3C-CSi [F-43m, cubic], point defect Rh_Si, +1 charge state, excluding phonon scattering by free carriers by HSE06 (partly with r²SCAN force constants) + T-matrix and Boltzmann transport (remark: the same calculation in r2SCAN missed its lab check on dopants that give free carriers; the defect's scattering is probably a little low; may not be converged in the phonon mesh; from a small supercell, whose images affect the defect strongly) → lattice thermal conductivity at room temperature for a defect concentration of 1 × 10¹⁷ cm⁻³ 536 W/mK, lattice component of the thermal conductivity at room temperature with 1 × 10¹⁸ defects per cm³ 506 W/mK, kL (300 K, defect conc. 1e19 cm⁻³) 405 W/mK, lattice thermal conductivity at room temperature for a defect concentration of 1 × 10²⁰ cm⁻³ 221 W/mK
rutile SnO2 [P42/mnm], interstitial H, charge +1, no free-carrier scattering, 1e20 defects/cm³, averaged over directions by HSE06 (partly with r²SCAN force constants) + T-matrix and Boltzmann transport (remark: the same calculation in r2SCAN missed its lab check on dopants that give free carriers; the defect's scattering is probably a little low) → lattice thermal conductivity κL at room temperature for a boundary mean free path of 20 nm 11.4 W/mK, lattice thermal conductivity κL at room temperature for a boundary mean free path of 100 nm 21.5 W/mK, lattice thermal conductivity κL at room temperature for a boundary mean free path of 1000 nm 33.8 W/mK
MgO [Fm-3m], Mn on Mg's site, charge +2, 3 unpaired electrons, no free-carrier scattering, 1e20 defects/cm³ by HSE06 (partly with r²SCAN force constants) + T-matrix and Boltzmann transport (remark: the same calculation in r2SCAN missed its lab check on dopants that give free carriers; the defect's scattering is probably a little low; leaves out scattering by the defect's spin or reorientation) → lattice thermal conductivity κL at room temperature for a boundary mean free path of 20 nm 17.0 W/mK, lattice thermal conductivity κL at room temperature for a boundary mean free path of 100 nm 27.0 W/mK, lattice thermal conductivity κL at room temperature for a boundary mean free path of 1000 nm 36.7 W/mK
c-Si, point defect C_i, charge state 0, 1×10²⁰ defects per cm³ by PBEsol (partly with r²SCAN force constants) + T-matrix and Boltzmann transport (remark: the same calculation in r2SCAN missed its lab check; rough, as its electronic state depends on the k-points; rough, as it relaxed to another structure than r2SCAN's; that move may be an artifact of one k-point; rough, as its distortion may be an artifact of one k-point) → lattice thermal conductivity at room temperature with defect scattering from force-constant changes only (defect mass neglected) 50.4 W/mK
ZB AsGa, point defect Be_Ga, 1×10²⁰ cm⁻³ of defects in the -1 charge state, neglecting phonon-carrier scattering by PBEsol (partly with r²SCAN force constants) + T-matrix and Boltzmann transport (remark: the same calculation in r2SCAN missed its lab check on dopants that give free carriers) → κL (300 K, defect mass perturbation only) 30.7 W/mK
cubic C [Fd-3m, cubic], point defect Re_C, -1 charge state, excluding phonon scattering by free carriers by r²SCAN + T-matrix and Boltzmann transport (remark: this method missed its lab check on dopants that give free carriers) → lattice thermal conductivity at room temperature for a defect concentration of 1 × 10¹⁷ cm⁻³ 2310 W/mK, lattice component of the thermal conductivity at room temperature with 1 × 10¹⁸ defects per cm³ 2130 W/mK, kL (300 K, defect conc. 1e19 cm⁻³) 1410 W/mK, lattice thermal conductivity at room temperature for a defect concentration of 1 × 10²⁰ cm⁻³ 430 W/mK
monoclinic O2Zr [P21/c, monoclinic], point defect C_Zr, neutral, off-site C, vacancy–interstitial-like, directionally averaged by HSE06 (partly with r²SCAN force constants) + T-matrix and Boltzmann transport (remark: the same calculation in r2SCAN missed its lab check; the host's anharmonic force constants fit less well than usual) → lattice thermal conductivity at room temperature for a defect concentration of 1 × 10¹⁷ cm⁻³ 11.1 W/mK, lattice component of the thermal conductivity at room temperature with 1 × 10¹⁸ defects per cm³ 11.0 W/mK, kL (300 K, defect conc. 1e19 cm⁻³) 10.7 W/mK, lattice thermal conductivity at room temperature for a defect concentration of 1 × 10²⁰ cm⁻³ 8.42 W/mK, kL (300 K, defect conc. 1e21 cm⁻³) 4.21 W/mK
alpha-Al2O3 [R-3c, rhombohedral], point defect Er_Al, isotropic average, with 1e20 neutral defects per cm³ by PBEsol (partly with r²SCAN force constants) + T-matrix and Boltzmann transport (remark: the same calculation in r2SCAN missed its lab check; may not be converged in the phonon mesh) → κL (300 K, defect mass perturbation only) 26.3 W/mK, lattice thermal conductivity κL at room temperature including only the force-constant perturbation of the defect 29.7 W/mK
hexagonal GaN, point defect Ag_Ga, defects of charge -2 at 1×10²⁰ cm⁻³, no scattering by free electrons or holes, mean over crystal directions by PBEsol (partly with r²SCAN force constants) + T-matrix and Boltzmann transport (remark: the same calculation in r2SCAN missed its lab check on dopants that give free carriers; the defect's scattering is probably a little low) → lattice thermal conductivity κL at room temperature for a boundary mean free path of 20 nm 14.9 W/mK, lattice thermal conductivity κL at room temperature for a boundary mean free path of 100 nm 30.9 W/mK, lattice thermal conductivity κL at room temperature for a boundary mean free path of 1000 nm 51.5 W/mK
β-Si3N4 [P63/m], Zr on Si's site, neutral, 1e20 defects/cm³, averaged over directions by HSE06 (partly with r²SCAN force constants) + T-matrix and Boltzmann transport (remark: the same calculation in r2SCAN missed its lab check; may not be converged in the phonon mesh; this method makes the pure crystal's conductivity far too high) → lattice thermal conductivity κL at room temperature for a boundary mean free path of 20 nm 16.9 W/mK, lattice thermal conductivity κL at room temperature for a boundary mean free path of 100 nm 29.1 W/mK, lattice thermal conductivity κL at room temperature for a boundary mean free path of 1000 nm 43.4 W/mK
zinc-blende GeSi, point defect H_i, modeled as ordered, q = +1 defects at 1E20/cm³, no phonon scattering by electrons or holes by r²SCAN + T-matrix and Boltzmann transport (remark: this method missed its lab check on dopants that give free carriers; the real, disordered material conducts heat much less well; rough, as an atom is too loosely held to be harmonic) → lattice thermal conductivity at room temperature with defect scattering from force-constant changes only (defect mass neglected) 88.9 W/mK
zinc-blende BN, point defect As_B, charge state 0, 1×10²⁰ defects per cm³ by PBEsol (partly with r²SCAN force constants) + T-matrix and Boltzmann transport (remark: the same calculation in r2SCAN missed its lab check; from a small supercell, whose images affect the defect strongly) → lattice thermal conductivity κL at room temperature for a boundary mean free path of 20 nm 51.1 W/mK, lattice thermal conductivity κL at room temperature for a boundary mean free path of 100 nm 107 W/mK, lattice thermal conductivity κL at room temperature for a boundary mean free path of 1000 nm 165 W/mK
2H-AlN, point defect Y_Al, defect charge q = 0, orientation-averaged by r²SCAN + T-matrix and Boltzmann transport (remark: this method missed its lab check) → lattice thermal conductivity at room temperature for a defect concentration of 1 × 10¹⁷ cm⁻³ 342 W/mK, lattice component of the thermal conductivity at room temperature with 1 × 10¹⁸ defects per cm³ 327 W/mK, kL (300 K, defect conc. 1e19 cm⁻³) 261 W/mK, lattice thermal conductivity at room temperature for a defect concentration of 1 × 10²⁰ cm⁻³ 134 W/mK, kL (300 K, defect conc. 1e21 cm⁻³) 42.0 W/mK
β-Ga2O3, point defect Ge_Ga, Ga_tet site, q = +1, direction-averaged, no scattering from free electrons or holes by HSE06 (partly with r²SCAN force constants) + T-matrix and Boltzmann transport (remark: the same calculation in r2SCAN missed its lab check on dopants that give free carriers; the defect's scattering is probably a little low) → lattice thermal conductivity at room temperature for a defect concentration of 1 × 10¹⁷ cm⁻³ 16.2 W/mK, lattice component of the thermal conductivity at room temperature with 1 × 10¹⁸ defects per cm³ 16.2 W/mK, kL (300 K, defect conc. 1e19 cm⁻³) 16.2 W/mK, lattice thermal conductivity at room temperature for a defect concentration of 1 × 10²⁰ cm⁻³ 15.8 W/mK, kL (300 K, defect conc. 1e21 cm⁻³) 13.2 W/mK
monoclinic HfO2 [P21/c], Mo on Hf's site, charge +2, no free-carrier scattering, 1e20 defects/cm³, averaged over directions by HSE06 (partly with r²SCAN force constants) + T-matrix and Boltzmann transport (remark: the same calculation in r2SCAN missed its lab check on dopants that give free carriers; the host's anharmonic force constants fit less well than usual) → κL (300 K, defect mass perturbation only) 12.6 W/mK
zinc-blende BP, point defect Na_i, 1×10²⁰ cm⁻³ of defects in the +1 charge state, neglecting phonon-carrier scattering by PBEsol (partly with r²SCAN force constants) + T-matrix and Boltzmann transport (remark: the same calculation in r2SCAN missed its lab check on dopants that give free carriers) → lattice thermal conductivity κL at room temperature for a boundary mean free path of 20 nm 24.8 W/mK, lattice thermal conductivity κL at room temperature for a boundary mean free path of 100 nm 56.9 W/mK, lattice thermal conductivity κL at room temperature for a boundary mean free path of 1000 nm 125 W/mK
rhombohedral GaInO4Zn [R3m, rhombohedral], point defect Ca_Zn, ordered structural model, uncharged defects at 1 × 10²⁶ m⁻³, orientation-averaged by PBEsol (partly with r²SCAN force constants) + T-matrix and Boltzmann transport (remark: the same calculation in r2SCAN missed its lab check; the real, disordered material conducts heat much less well) → lattice thermal conductivity κL at room temperature for a boundary mean free path of 20 nm 5.13 W/mK, lattice thermal conductivity κL at room temperature for a boundary mean free path of 100 nm 8.93 W/mK, lattice thermal conductivity κL at room temperature for a boundary mean free path of 1000 nm 15.0 W/mK
zinc-blende InP, point defect O_i, zero net charge by PBEsol (partly with r²SCAN force constants) + T-matrix and Boltzmann transport (remark: the same calculation in r2SCAN missed its lab check; rough, as an atom is too loosely held to be harmonic) → lattice thermal conductivity at room temperature for a defect concentration of 1 × 10¹⁷ cm⁻³ 50.9 W/mK, lattice component of the thermal conductivity at room temperature with 1 × 10¹⁸ defects per cm³ 49.0 W/mK, kL (300 K, defect conc. 1e19 cm⁻³) 39.0 W/mK, lattice thermal conductivity at room temperature for a defect concentration of 1 × 10²⁰ cm⁻³ 20.3 W/mK, kL (300 K, defect conc. 1e21 cm⁻³) 8.82 W/mK
B3 AlAs, point defect O_i, 1×10²⁰ cm⁻³ of defects in the -2 charge state, neglecting phonon-carrier scattering by PBEsol (partly with r²SCAN force constants) + T-matrix and Boltzmann transport (remark: the same calculation in r2SCAN missed its lab check on dopants that give free carriers; the defect's scattering is probably a little low) → lattice thermal conductivity κL at room temperature for a boundary mean free path of 20 nm 5.15 W/mK, lattice thermal conductivity κL at room temperature for a boundary mean free path of 100 nm 9.76 W/mK, lattice thermal conductivity κL at room temperature for a boundary mean free path of 1000 nm 18.2 W/mK
B3 AlSb, point defect O_i, 1×10²⁰ cm⁻³ of defects in the -2 charge state, neglecting phonon-carrier scattering by PBEsol (partly with r²SCAN force constants) + T-matrix and Boltzmann transport (remark: the same calculation in r2SCAN missed its lab check on dopants that give free carriers; the defect's scattering is probably a little low) → lattice thermal conductivity κL at room temperature for a boundary mean free path of 20 nm 2.97 W/mK, lattice thermal conductivity κL at room temperature for a boundary mean free path of 100 nm 5.20 W/mK, lattice thermal conductivity κL at room temperature for a boundary mean free path of 1000 nm 9.48 W/mK
bixbyite In2O3, point defect Cr_In, C2-symmetric In site, charge +1, 2 unpaired electrons, no free-carrier scattering, 1e20 defects/cm³ by HSE06 (partly with r²SCAN force constants) + T-matrix and Boltzmann transport (remark: the same calculation in r2SCAN missed its lab check on dopants that give free carriers; leaves out scattering by the defect's spin or reorientation) → κL (300 K, defect mass perturbation only) 12.5 W/mK
B4 OZn, point defect Bi_Zn, defects of charge +1 at 1×10²⁰ cm⁻³, no scattering by free electrons or holes, mean over crystal directions by PBEsol (partly with r²SCAN force constants) + T-matrix and Boltzmann transport (remark: the same calculation in r2SCAN missed its lab check on dopants that give free carriers; the defect's scattering is probably a little low) → lattice thermal conductivity κL at room temperature including only the force-constant perturbation of the defect 28.0 W/mK
zinc-blende GaP, point defect Sn_Ga, +1 charge state, excluding phonon scattering by free carriers by PBEsol (partly with r²SCAN force constants) + T-matrix and Boltzmann transport (remark: the same calculation in r2SCAN missed its lab check on dopants that give free carriers; the defect's scattering is probably a little low) → lattice thermal conductivity at room temperature for a defect concentration of 1 × 10¹⁷ cm⁻³ 96.8 W/mK, lattice component of the thermal conductivity at room temperature with 1 × 10¹⁸ defects per cm³ 95.5 W/mK, kL (300 K, defect conc. 1e19 cm⁻³) 85.5 W/mK, lattice thermal conductivity at room temperature for a defect concentration of 1 × 10²⁰ cm⁻³ 54.4 W/mK, kL (300 K, defect conc. 1e21 cm⁻³) 24.6 W/mK